## RhO2 [P42/mnm]
r2SCAN meta-GGA results
remark: the magnetic order is undecided
net spin moment: 0.2 Bohr magnetons per atom

## triclinic metaboric acid (HBO2) [P1]
r2SCAN meta-GGA results
high-frequency relative permittivity: 2.72
lowest Γ-point optical vibrational wavenumber: 98 cm⁻¹
ω_max(Γ) with LO–TO splitting: 3407 cm⁻¹